First-principles data

We ran r2SCAN+rVV10//rev-vdW-DF2 on the reaction TaCl3* → TaCl2* + Cl* on Si-terminated TaSi2(10-12) (remark: this method puts whole depositions too far uphill; the surface itself rearranges) and found that its energy of reaction with all species adsorbed separately is 0.01 eV.
We ran rev-vdW-DF2 on the reaction NO* → N* + O* on Si-terminated PtSi(011) (axes b < a < c) (remark: not checked against measurements; the surface itself rearranges) and found that its energy of reaction with all species adsorbed separately is -1.65 eV.
When the reaction Ir(Cp)* → Ir* + (Cp)* on Ir(111) precovered with 5.8 O per nm² (1.03 nm² cell) is calculated with rev-vdW-DF2 (remark: this method puts whole depositions too far uphill), the energy of reaction with all species adsorbed separately is 0.32 eV.
We ran r2SCAN+rVV10 on the reaction W(CO)5* → W(CO)4* + CO* (further dissociation; following W(CO)6 → W(CO)5* + CO*; the grafted W is bonded to four Rh of the surface) on unpassivated Rh(111) surface (0.99 nm² cell) (remark: not checked against measurements; r2SCAN+rVV10's magnetism here may be an artefact; the reference surface isn't in its lowest form) and found that its ΔE_rxn is -0.73 eV.
When the reaction Al(N(CH3)2)2(EtCp)* → Al(N(CH3)2)2* + (EtCp)* on Al-terminated RuAl(100) is calculated with optB88-vdW//rev-vdW-DF2 (remark: this method puts whole depositions too far uphill), the energy of reaction with all species adsorbed separately is 0.24 eV.
We ran r2SCAN+rVV10//rev-vdW-DF2 on the surface reaction Ir(CH2CHCH2)* → Ir(CH2CHCH)* + H* on the Si-terminated IrSi(011) surface (axes b < a < c) (remark: this method puts whole depositions too far uphill) and found that its energy of reaction with all species adsorbed separately is 0.36 eV.
We ran r2SCAN+rVV10 on the reaction [C4H9S]* + WF6 → F* + [C4H9S]WF5 at a full inhibitor layer of butanethiol (bound by BuSH → C4H9S* + ½ H2; 5.6 per nm²) on clean TiN (100) facet (1.78 nm² cell) (remark: not checked against measurements; in the adsorbed product the ligand only bridges to the surface; other bonds change too; the reference layer relaxed to a lower form) and found that its reaction energy with the products still adsorbed, referenced to the separated reactants is 0.54 eV.
When AlCl* → Al* + Cl* on Ni(111) is calculated with RPBE//rev-vdW-DF2 (remark: this method puts whole depositions too far uphill), the energy of reaction with all species adsorbed separately is 1.00 eV.
When the reaction CHC* → CH* + C* on Al/Co-terminated CoAl(110) is calculated with RPBE//rev-vdW-DF2 (remark: not checked against measurements), the energy of reaction with all species adsorbed separately is 0.10 eV.
We ran r2SCAN+rVV10//rev-vdW-DF2 on H atom transfer from adsorbed CH2CHCH to the Si-terminated (112) surface of tetragonal WSi2, leaving CHCHCH* (remark: not checked against measurements) and found that its energy of reaction with all species adsorbed separately is 0.18 eV.
When the reaction O-SiH2(NEt2)* + H → O-SiH2(NEtCHMe)* + H2 (hydrogen abstraction by a radical; following O-H* + SiH2(NEt2)2 → O-SiH2(NEt2)* + HNEt2; the grafted Si is bonded to one O of the surface) on hydroxylated α-cristobalite SiO2(101) (single silanols, 4.9 OH/nm²) (1.63 nm² cell) is calculated with HSE06-D3(BJ)//r2SCAN+rVV10 with a CCSD(T) cluster correction (remark: not checked against measurements), the reaction energy after byproduct desorption, relative to the separated reactants is -0.37 eV, the reaction energy ΔE from non-interacting reactants to adsorbed products, desorption not included is -0.41 eV and the energy change on desorption of the product molecule (adsorbed → gas) is 0.04 eV.
When the elementary step Nb(CH3)2Cl2* + * → Nb(CH3)Cl2* + CH3* on Si-terminated NbSi2(10-12) is calculated with rev-vdW-DF2 (remark: this method puts whole depositions too far uphill; the surface itself rearranges), the energy of reaction with all species adsorbed separately is -1.06 eV.
We ran optB88-vdW//rev-vdW-DF2 on the reaction IrH(PF3)4* + H* → Ir(PF3)4* + H2* on Al/Ir-terminated IrAl(110) (remark: this method puts whole depositions too far uphill) and found that its energy of reaction with all species adsorbed separately is 0.10 eV.
We ran optB88-vdW//rev-vdW-DF2 on the reaction Ti(N(CH3)2)Cl* → Ti(N(CH3)2)* + Cl* on Si-terminated C54-TiSi2(111) (remark: this method puts whole depositions too far uphill) and found that its energy of reaction with all species adsorbed separately is 0.70 eV.
When the reaction MoO2Cl2 → MoO2Cl* + Cl* on wurtzite CoO(0001) with 5.7 bridging OH per nm² (a model of cobalt's native oxide) (1.40 nm² cell) is calculated with HSE06-D3(BJ)//r2SCAN+rVV10 (remark: not checked against measurements; other bonds change too), the reaction energy with the products still adsorbed, referenced to the separated reactants is -3.25 eV.
We ran r2SCAN+rVV10//rev-vdW-DF2 on the reaction Hf(cyclo[CCHCHCHCH])* → Hf* + cyclo[CCHCHCHCH]* on Hf/N-terminated HfN(100) (remark: this method puts whole depositions too far uphill; the program warned about an electronic state) and found that its energy of reaction with all species adsorbed separately is 1.47 eV.
When the reaction SiOH* → OH* + Si* on Mo/Si-terminated tetragonal MoSi2(110) is calculated with rev-vdW-DF2 (remark: not checked against measurements), the energy of reaction with all species adsorbed separately is -0.03 eV.
When the reaction Ti(C2H5)I3* + H* → TiI3* + C2H6* on Al-terminated Al3Ti(110) is calculated with optB88-vdW//rev-vdW-DF2 (remark: this method puts whole depositions too far uphill), the energy of reaction with all species adsorbed separately is -0.48 eV.
We ran r2SCAN+rVV10//rev-vdW-DF2 on the reaction MoO2I2* + Al* → MoO2I* + AlI* on Mo(110) (remark: this method puts whole depositions too far uphill; a bond is so stretched that an adsorbate may be little more than its pieces) and found that its energy of reaction with all species adsorbed separately is 0.23 eV.
When AlH3(N(CH3)3)* → AlH2(N(CH3)3)* + H* on Ru(0001) is calculated with r2SCAN+rVV10//rev-vdW-DF2 (remark: this method puts whole depositions too far uphill), the energy of reaction with all species adsorbed separately is 0.00 eV.
We ran rev-vdW-DF2 on surface decomposition of CH3CHCH* to CH2CHCH* + H* on the Al termination of θ-CuAl2(001) (remark: not checked against measurements) and found that its energy of reaction with all species adsorbed separately is 0.57 eV.
We ran rev-vdW-DF2 on the reaction AlH2(Cp)* → AlH(Cp)* + H* on Al/Rh-terminated RhAl(110) (remark: this method puts whole depositions too far uphill) and found that its energy of reaction with all species adsorbed separately is -0.01 eV.
When the reaction [C5H7O2]* + HfCp2Cl2 → Cl* + [C5H7O2]Hf(C5H5)2Cl (HfCp2Cl2 = dichlorobis(cyclopentadienyl)hafnium) at a full inhibitor layer of acetylacetone (enol) (bound by Hacac + NH2* → C5H7O2* + NH3; 3.4 per nm²), less one molecule per cell, on amorphous Si3N4 with 4.3 NH2 and 4.3 NH per nm² (1.16 nm² cell) is calculated with r2SCAN+rVV10 (remark: not checked against measurements; a spectator ligand has slipped on or left its metal; its edge-sharing tetrahedra may be unusually reactive; one patch of a glass that a learned potential made; the slab has a lower form), the reaction energy with the products still adsorbed, referenced to the separated reactants is -0.39 eV.
When scission of chemisorbed SiCl2OH into adsorbed SiCl2 and adsorbed OH on CsCl-type RuSi(110) with Ru/Si termination is calculated with optB88-vdW//rev-vdW-DF2 (remark: not checked against measurements), the energy of reaction with all species adsorbed separately is 0.69 eV.
We ran r2SCAN+rVV10//rev-vdW-DF2 on CH3C(CH2)CH3* → CH3C(CH2)CH2* + H* on the Si-terminated Mo3Si(110) surface (remark: not checked against measurements) and found that its energy of reaction with all species adsorbed separately is -0.03 eV.
When the reaction Si-H + HBr → Si-Br + H2 of one molecule with one Si-H bond in hydrogenated amorphous silicon nitride (a-SiN:H, 20 at.% H, Si44N62H26 supercell) (at one 1.47 Å bond picked as typical, with the attacked Si bonded to 1 H and 3 N, and the leaving H to 1 Si) is calculated with r2SCAN on r2SCAN+rVV10 geometries (remark: the same calculation in r2SCAN+rVV10 missed its lab check on reaction energies; the glass is a bond-switching model), the ΔE_rxn (vs. free molecule + empty glass, by-product removed to the gas phase, negative = favourable) is 0.61 eV.
We ran rev-vdW-DF2 on the elementary step Al(CH3)Cl* + * → AlCl* + CH3* on Co(0001) (remark: this method puts whole depositions too far uphill) and found that its energy of reaction with all species adsorbed separately is -0.18 eV.
When SiCl2CH3* → SiClCH3* + Cl* on W(110) is calculated with RPBE//rev-vdW-DF2 (remark: not checked against measurements), the energy of reaction with all species adsorbed separately is -0.39 eV.
We ran rev-vdW-DF2 on Al(CH3)Br* → AlBr* + CH3* on Al/Sc-terminated Al3Sc(111) (remark: this method puts whole depositions too far uphill) and found that its energy of reaction with all species adsorbed separately is 0.38 eV.
We ran RPBE//r2SCAN+rVV10 on the reaction SiMe2(nBu)(NMe2) → SiMe2(nBu)* + NMe2* (SiMe2(nBu)(NMe2) = butyl(dimethylamino)dimethylsilane) on clean (111) facet of Cu (1.48 nm² cell) (remark: not checked against measurements) and found that its reaction energy with the products still adsorbed, referenced to the separated reactants is 1.86 eV.
When the ligand transfer F* + SiCl3(CH3) → Cl* + SiFCl2(CH3), which hands Cl to a top Al atom (originally bonded to 3 O and 3 F) on F-terminated α-Al2O3(0001) (15.3 F/nm²) (1.37 nm² cell) is calculated with r2SCAN+rVV10 (remark: not checked against measurements; a surface atom is also pulled from its site), the final-state energy before desorption, relative to the separated reactants is 1.72 eV.
When the formation of MoO(NH)Cl3* and HCl* from MoO(HCl)(NH)Cl3* on the Mo/N-terminated (001) facet of β-phase Mo2N is calculated with optB88-vdW//rev-vdW-DF2 (remark: this method puts whole depositions too far uphill), the energy of reaction with all species adsorbed separately is -1.31 eV.